Calculated properties

## sublimation 1/2 Zn2(C9H18NS2)4(s) → ZnC18H36N2S4(g) (C9H18NS2 has SMILES CCCCN(CCCC)C(=S)[S-]), crystalline molecular solid, P21/c, 4 formula units per primitive unit cell, crystallographic disorder removed in the model
PBE0-D4//rev-vdW-DF2 results
remark: the same calculation in rev-vdW-DF2 missed its lab check on differences between like compounds
electronic energy change on sublimation (no vibrational terms): 171.5 kJ mol⁻¹
latent heat of sublimation at 298 K, estimated by subtracting 2RT from the static energy: 166.5 kJ mol⁻¹

## sublimation Al2(C4H7O2)2(Et)4(s) → Al2(C4H7O2)2(Et)4(g) (C4H7O2 has SMILES CC(=O)C(C)[O-]), crystalline molecular solid, P-1, 2 formula units per primitive unit cell, crystallographic disorder removed in the model
rev-vdW-DF2 results
remark: this method missed its lab check on differences between like compounds; this functional's sublimation energies depend on the pseudopotentials
electronic energy change on sublimation (no vibrational terms): 152.6 kJ mol⁻¹
latent heat of sublimation at 298 K, estimated by subtracting 2RT from the static energy: 147.7 kJ mol⁻¹
negative of the intermolecular lattice energy: 159.6 kJ mol⁻¹
negative of the monomer deformation energy in the crystal (−E_def): -6.9 kJ mol⁻¹

## sublimation 1/2 Ga2(C4H7O2)2(Et)4(s) → GaC8H17O2(g) (C4H7O2 has SMILES CC(=O)C(C)[O-]), ordered model of a disordered molecular solid, space group P-1, 2 formula units in the primitive cell, assumed isostructural with the aluminum analog
r²SCAN-D4//rev-vdW-DF2 results
remark: the same calculation in rev-vdW-DF2 missed its lab check on differences between like compounds
electronic energy change on sublimation (no vibrational terms): 118.1 kJ mol⁻¹
latent heat of sublimation at 298 K, estimated by subtracting 2RT from the static energy: 113.2 kJ mol⁻¹

## sublimation Ag2(C10H19N2)2(s) → Ag2(C10H19N2)2(g) (C10H19N2 has SMILES CC(C)(C)N=C1CCC(C)(C)[N-]1), 2 formula units per primitive cell of the P21/c molecular crystal
rev-vdW-DF2 results
remark: this method missed its lab check on differences between like compounds; this functional's sublimation energies depend on the pseudopotentials
electronic energy change on sublimation (no vibrational terms): 159.6 kJ mol⁻¹
latent heat of sublimation at 298 K, estimated by subtracting 2RT from the static energy: 154.6 kJ mol⁻¹
negative of the intermolecular lattice energy: 162.6 kJ mol⁻¹
negative of the monomer deformation energy in the crystal (−E_def): -3.1 kJ mol⁻¹

## the sublimation 1/2 Al2(NMe2)4(Me)2(s) → AlC5H15N2(g), molecular crystal, space group P21/c, 4 formula units per primitive cell, hypothetical packing copied from the Ga analogue, an ordered model of a disordered crystal
r²SCAN-D4//rev-vdW-DF2 results
remark: the same calculation in rev-vdW-DF2 missed its lab check on differences between like compounds
electronic energy change on sublimation (no vibrational terms): 160.1 kJ mol⁻¹
latent heat of sublimation at 298 K, estimated by subtracting 2RT from the static energy: 155.1 kJ mol⁻¹

## solid Ga(hmds)2(C7H13N)H (C7H13N has SMILES C1CN2CCC1CC2), 2 formula units per primitive cell of the P-1 molecular crystal
rev-vdW-DF2 results
remark: this method missed its lab check on differences between like compounds; this functional's sublimation energies depend on the pseudopotentials
electronic energy change on sublimation (no vibrational terms): 148.4 kJ mol⁻¹
latent heat of sublimation at 298 K, estimated by subtracting 2RT from the static energy: 143.4 kJ mol⁻¹
negative of the intermolecular lattice energy: 154.6 kJ mol⁻¹
negative of the monomer deformation energy in the crystal (−E_def): -6.3 kJ mol⁻¹

## crystalline Ru(C6H4F3S)(C5H5), 2 formula units per primitive cell of the P-1 molecular crystal
PBE0-D4//rev-vdW-DF2 results
remark: the same calculation in rev-vdW-DF2 missed its lab check on differences between like compounds
electronic energy change on sublimation (no vibrational terms): 86.8 kJ mol⁻¹
solid-to-gas enthalpy change at 298 K: 81.0 kJ mol⁻¹
DFT-D4 dispersion term in the electronic sublimation energy: 93.0 kJ mol⁻¹

## solid Rh(acac)(C2H4)2, molecular crystal in the Pnma structure, primitive cell containing 4 formula units
r²SCAN-D4//rev-vdW-DF2 results
remark: the same calculation in rev-vdW-DF2 missed its lab check on differences between like compounds
electronic energy change on sublimation (no vibrational terms): 101.5 kJ mol⁻¹
solid-to-gas enthalpy change at 298 K: 96.5 kJ mol⁻¹
DFT-D4 dispersion term in the electronic sublimation energy: 58.8 kJ mol⁻¹

## solid C13H36Si4 (SMILES C[Si](C)(C)C([Si](C)(C)C)([Si](C)(C)C)[Si](C)(C)C), P213 molecular crystal, primitive cell of 4 formula units
r²SCAN-D4//rev-vdW-DF2 results
remark: the same calculation in rev-vdW-DF2 missed its lab check on differences between like compounds
electronic energy change on sublimation (no vibrational terms): 95.7 kJ mol⁻¹
solid-to-gas enthalpy change at 298 K: 90.9 kJ mol⁻¹
DFT-D4 dispersion term in the electronic sublimation energy: 67.9 kJ mol⁻¹

## the sublimation Ga2(C7H17N2)2Cl2H2(s) → Ga2(C7H17N2)2Cl2H2(g) (C7H17N2 has SMILES CN(C)CC(C)(C)C[NH-]), molecular crystal, space group P21/c, 2 formula units per primitive cell
r²SCAN+rVV10//rev-vdW-DF2 results
remark: the same calculation in rev-vdW-DF2 missed its lab check on differences between like compounds
electronic energy change on sublimation (no vibrational terms): 158.4 kJ mol⁻¹
latent heat of sublimation at 298 K, estimated by subtracting 2RT from the static energy: 153.4 kJ mol⁻¹

## sublimation 1/2 In2(C7H8NO)2(Me)4(s) → InC9H14NO(g) (C7H8NO has SMILES CC([O-])c1ccccn1), molecular crystal, space group P2/c, Z = 2 in the primitive cell, hypothetical structure based on the Ga analogue
r²SCAN+rVV10//rev-vdW-DF2 results
remark: the same calculation in rev-vdW-DF2 missed its lab check on differences between like compounds
electronic energy change on sublimation (no vibrational terms): 157.9 kJ mol⁻¹
latent heat of sublimation at 298 K, estimated by subtracting 2RT from the static energy: 152.9 kJ mol⁻¹

## solid Co(C14H24N2)(C5H5) (C14H24N2 has SMILES C(C=NC1CCCCC1)=NC1CCCCC1), molecular crystal, space group P-1, 2 formula units per primitive cell
r²SCAN+rVV10//rev-vdW-DF2 results
remark: the same calculation in rev-vdW-DF2 missed its lab check on differences between like compounds
electronic energy change on sublimation (no vibrational terms): 141.7 kJ mol⁻¹
solid-to-gas enthalpy change at 298 K: 137.6 kJ mol⁻¹

## sublimation Cu2(C11H23N2O)2(s) → Cu2(C11H23N2O)2(g) (C11H23N2O has SMILES CC(C)N=C([N-]C(C)C)OC(C)(C)C), 4-formula-unit primitive cell of the Pbca molecular solid
rev-vdW-DF2 results
remark: this method missed its lab check on differences between like compounds; this functional's sublimation energies depend on the pseudopotentials
electronic energy change on sublimation (no vibrational terms): 161.9 kJ mol⁻¹
solid-to-gas enthalpy change at 298 K: 157.7 kJ mol⁻¹
negative of the intermolecular lattice energy: 176.4 kJ mol⁻¹
negative of the monomer deformation energy in the crystal (−E_def): -14.5 kJ mol⁻¹

## solid Ga(C8H14NO)Cl2 (C8H14NO has SMILES CC([O-])=CC(C)=NC(C)C), 4 formula units per primitive cell of the P21/c molecular crystal
rev-vdW-DF2 results
remark: this method missed its lab check on differences between like compounds; this functional's sublimation energies depend on the pseudopotentials
electronic energy change on sublimation (no vibrational terms): 117.8 kJ mol⁻¹
latent heat of sublimation at 298 K, estimated by subtracting 2RT from the static energy: 112.9 kJ mol⁻¹
negative of the intermolecular lattice energy: 122.9 kJ mol⁻¹
negative of the monomer deformation energy in the crystal (−E_def): -5.1 kJ mol⁻¹

## solid C16H41N3Si3 (SMILES CC(C)N=C(N(C(C)C)[Si](C)(C)C)N([Si](C)(C)C)[Si](C)(C)C), 2 formula units per primitive cell of the P-1 molecular crystal
r²SCAN+rVV10//rev-vdW-DF2 results
remark: the same calculation in rev-vdW-DF2 missed its lab check on differences between like compounds
electronic energy change on sublimation (no vibrational terms): 114.6 kJ mol⁻¹
latent heat of sublimation at 298 K, estimated by subtracting 2RT from the static energy: 109.6 kJ mol⁻¹

## solid Ga(MeCN)Cl3, molecular crystal, space group P21/c
r²SCAN+rVV10//rev-vdW-DF2 results
remark: the same calculation in rev-vdW-DF2 missed its lab check on differences between like compounds
electronic energy change on sublimation (no vibrational terms): 118.3 kJ mol⁻¹
solid-to-gas enthalpy change at 298 K: 113.7 kJ mol⁻¹

## sublimation Ti2(OiPr)4Cl4(s) → Ti2(OiPr)4Cl4(g), 2 formula units per primitive cell of the P21/c molecular crystal
r²SCAN+rVV10//rev-vdW-DF2 results
remark: the same calculation in rev-vdW-DF2 missed its lab check on differences between like compounds
electronic energy change on sublimation (no vibrational terms): 142.4 kJ mol⁻¹
solid-to-gas enthalpy change at 298 K: 138.4 kJ mol⁻¹

## the sublimation Al2(mmp)2Cl4(s) → Al2(mmp)2Cl4(g), molecular crystal, space group P21/c, 2 formula units per primitive cell, hypothetical packing copied from the Ga analogue
r²SCAN+rVV10//rev-vdW-DF2 results
remark: the same calculation in rev-vdW-DF2 missed its lab check on differences between like compounds
electronic energy change on sublimation (no vibrational terms): 154.4 kJ mol⁻¹
latent heat of sublimation at 298 K, estimated by subtracting 2RT from the static energy: 149.4 kJ mol⁻¹

## the sublimation Y2(C4H14NSi2)6(s) → Y2(C4H14NSi2)6(g) (C4H14NSi2 has SMILES C[SiH](C)[N-][SiH](C)C), molecular crystal, space group P-1, 2 formula units per primitive cell
r²SCAN+rVV10//rev-vdW-DF2 results
remark: the same calculation in rev-vdW-DF2 missed its lab check on differences between like compounds
electronic energy change on sublimation (no vibrational terms): 196.6 kJ mol⁻¹
solid-to-gas enthalpy change at 298 K: 194.5 kJ mol⁻¹

## solid Fe(PH3)(CO)4, molecular crystal, space group Cc, 2 formula units per primitive cell
r²SCAN-D4//rev-vdW-DF2 results
remark: the same calculation in rev-vdW-DF2 missed its lab check on differences between like compounds
electronic energy change on sublimation (no vibrational terms): 80.5 kJ mol⁻¹
solid-to-gas enthalpy change at 298 K: 74.3 kJ mol⁻¹
DFT-D4 dispersion term in the electronic sublimation energy: 42.1 kJ mol⁻¹

## sublimation Cu4(C3H9O3P)4(O2CCF3)4(s) → Cu4(C3H9O3P)4(O2CCF3)4(g) (C3H9O3P has SMILES COP(OC)OC), crystalline molecular solid, P-1, 2 formula units per primitive unit cell, crystallographic disorder removed in the model
PBE0-D4//rev-vdW-DF2 results
remark: the same calculation in rev-vdW-DF2 missed its lab check on differences between like compounds
electronic energy change on sublimation (no vibrational terms): 203.0 kJ mol⁻¹
solid-to-gas enthalpy change at 298 K: 196.2 kJ mol⁻¹
DFT-D4 dispersion term in the electronic sublimation energy: 202.4 kJ mol⁻¹

## solid Ta(C2H6Te)Cl5 (C2H6Te has SMILES C[Te]C), molecular crystal, space group Cmc21, 2 formula units per primitive cell
PBE0-D4//rev-vdW-DF2 results
remark: the same calculation in rev-vdW-DF2 missed its lab check on differences between like compounds
electronic energy change on sublimation (no vibrational terms): 99.5 kJ mol⁻¹
solid-to-gas enthalpy change at 298 K: 94.5 kJ mol⁻¹
DFT-D4 dispersion term in the electronic sublimation energy: 101.2 kJ mol⁻¹

## sublimation of solid Ru3(CO)12 to gaseous Ru3(CO)12, 4 formula units per primitive cell of the P21/c molecular crystal
rev-vdW-DF2 results
remark: this method missed its lab check on differences between like compounds; this functional's sublimation energies depend on the pseudopotentials
electronic energy change on sublimation (no vibrational terms): 110.0 kJ mol⁻¹
solid-to-gas enthalpy change at 298 K: 104.0 kJ mol⁻¹
negative of the intermolecular lattice energy: 121.0 kJ mol⁻¹
negative of the monomer deformation energy in the crystal (−E_def): -11.0 kJ mol⁻¹

## solid Hf(C5H4tBu)2Cl2, molecular crystal, space group P21, 2 formula units per primitive cell, hypothetical packing copied from the Ti analogue
r²SCAN-D4//rev-vdW-DF2 results
remark: the same calculation in rev-vdW-DF2 missed its lab check on differences between like compounds
electronic energy change on sublimation (no vibrational terms): 119.6 kJ mol⁻¹
latent heat of sublimation at 298 K, estimated by subtracting 2RT from the static energy: 114.6 kJ mol⁻¹
DFT-D4 dispersion term in the electronic sublimation energy: 72.9 kJ mol⁻¹